According to HSE06, BeAgAuGeS₄ (space group I4̄, No. 82) has a calculated band gap Eg of 1.47 eV.